1. ZrNbSe4 (P2/m): rVV10 density 5.727 g/cm³, mean distance to the nearest neighbour 2.663 Å, lattice constant a 6.220 Å, lattice constant b 3.661 Å, lattice constant c 6.367 Å, β of the conventional cell 90.07 °
2. MgOBr (C2/m): HSE06+D3 density 3.783 g/cm³, mean distance to the nearest neighbour 2.071 Å, lattice constant a 5.900 Å, lattice constant b 3.922 Å, lattice constant c 9.130 Å, β of the conventional cell 92.31 °